HfRuNiSi₂ (I-4m2, #119)
functional: HSE06
density of states within about 0.2 eV of the Fermi level: 0.323 states/eV per atom

Li₂PdTeO₆ (R3, #146), neutral O vacancy (site 1 of 2), vs. pure elements, 40 atoms/cell
functional: SevenNet-0 (machine-learned potential)
formation energy: 1.37 eV

Bi₂InSbTe₆ (Imm2, #44), (010) slab, 9.5 Å thin film
functional: PBEsol
remark: doubtful: the cells may differ in a second way, such as a distortion that only some of them made, so their differences needn't come from the stated change
work function: 4.25 eV

In2PAs (P4/mmm)
functional: PET-OMAD-S (machine-learned potential)
lowest optical phonon at the zone centre (negative if imaginary): 32.42 cm⁻¹

ScRhCuSi₂ (I-4m2, #119)
functional: r2SCAN
formation energy: -0.77 eV per atom

Cu₂ZrS₃ (C2/m, #12), (001) slab, 12.8 Å thin film
functional: HSE06
mean distance to the nearest neighbour: 2.325 Å
distance between the film's outermost nuclei: 11.81 Å
shortest distance between two atoms: 2.254 Å

Mg₂NiAg (Fm-3m, #225)
functional: PET-OMat-S (machine-learned potential)
shear modulus (Hill average): 27.85 GPa
Young's modulus (Hill average): 74.33 GPa
elastic constant C11: 89.44 GPa
elastic constant C12: 67.59 GPa
elastic constant C44: 51.08 GPa
Poisson's ratio (Hill average): 0.335

Sc12InAl3 (P4/mmm), Tl substituting for Al (site 2 of 2), 1 in 6
functional: HSE06
substitution energy: 0.13 eV

Y2Cu2Te (P-6m2), Co substituting for Cu (site 2 of 2), 1 in 12
functional: HSE06
density of states within about 0.4 eV of the Fermi level: 0.514 states/eV per atom

MoSSe (R3m, #160), sheet, thickness 1 layer
functional: MACE-MPA-0+D3(BJ) (machine-learned potential)
cleavage energy: 0.49 J/m²

BeCN2 (I-42d)
functional: HSEsol
computed smallest direct gap: 5.859 eV

Fe₂NiB₂ (P4/mbm, #127)
functional: r2SCAN
density of states within about 0.4 eV of the Fermi level: 0.515 states/eV per atom
spin polarisation near the Fermi level: -30.12 %
largest spin moment on one atom: 2.215 μB

MoCo₂Pt (I-4m2, #119)
functional: r2SCAN
net magnetic moment: 0.69 μB per atom

In₄Bi₃SbO₈ (R-3m, #166)
functional: SevenNet-0 (machine-learned potential)
bulk modulus: 101 GPa

Ba₃SrTa₄Ir₄ (I4mm, #107)
functional: PBEsol
density of states within about 0.4 eV of the Fermi level: 0.859 states/eV per atom
energy of mixing from SrTaIr and BaTaIr in the P4/nmm structure: 3.178 meV/atom

MoSeTe (P6₃mc, #186), sheet, 2L
functional: LDA
computed band gap: 0.77 eV

Ba₂SrTeO₆ (R-3, #148), Y-for-Ba substitution, 1-in-8 replacement
functional: r2SCAN
lattice constant a: 6.121 Å
lattice constant c: 14.75 Å
change in volume per atom: 0.287 %

Ti₂VSi₃ (Amm2, #38), (010) slab, 7.5 Å thin film
functional: PBEsol
density of states within about 0.2 eV of the Fermi level: 0.711 states/eV per atom

CsInBr₃ (P-1, #2)
functional: HSE06
computed smallest direct gap: 3.723 eV

TiPtS₄ (I4₁md, #109)
functional: r2SCAN
formation energy: -0.74 eV per atom

Sc7Co2S2 (Imm2), (010) surface, 6.8 Å film
functional: PBEsol
density of states within about 0.2 eV of the Fermi level: 1.206 states/eV per atom

YPtAu₂ (I-4m2, #119), neutral Au vacancy (site 2 of 2), vs. pure elements, 36 atoms/cell
functional: HSE06
remark: doubtful: it includes the strain energy of another functional's geometry
formation energy: 1.24 eV

GeAs₂Te₄ (R-3m, #166), Cl-for-Te substitution (6-fold site), 1-in-16 replacement
functional: MACE-MPA-0 (machine-learned potential)
remark: doubtful: it includes the strain energy of another functional's geometry
substitution energy: -0.48 eV

purple plague (AuAl₂), Ta-for-Al substitution, 1-in-32 replacement
functional: r²SCAN+SOC
remark: doubtful: it includes the strain energy of another functional's geometry
substitution energy: 1.75 eV

copper indium telluride (Pmn2₁, #31), (100) slab, 6.6 Å thin film
functional: PBEsol
surface energy: 0.33 J/m²

YAuCuSi2 (I-4m2), (100) surface, 10.1 Å film
functional: HSEsol
density of states within about 0.2 eV of the Fermi level: 0.277 states/eV per atom

SeO2 (P212121), Sb substituting for Se, 1 in 8
functional: DD-r²SCANH
remark: doubtful
computed widest gap near the Fermi level: 2.626 eV

Ti₃Nb₃Ge₄ (C2, #5), Si-for-Ge substitution (site 1 of 3), 1-in-12 replacement
functional: N12
density of states within about 0.4 eV of the Fermi level: 0.489 states/eV per atom

Ru₇Rh₂Pt₅ (P3m1, #156)
functional: HSE06
density of states within about 0.4 eV of the Fermi level: 0.928 states/eV per atom

Fr₂Pd₃Te₄ (Fmmm, #69)
functional: PBEsol
lowest optical phonon at the zone centre (negative if imaginary): 33.13 cm⁻¹

ZrSn₃S₇Te (P3m1, #156), neutral Sn vacancy (site 1 of 3), vs. pure elements, 36 atoms/cell
functional: r²SCAN+D3(BJ)
formation energy: 0.67 eV

Mg₃VRh₄ (R-3m, #166), Cu-for-Rh substitution (next to 7 Mg, 6 Rh and 1 V), 1-in-16 replacement
functional: PBEsol
density of states within about 0.4 eV of the Fermi level: 0.480 states/eV per atom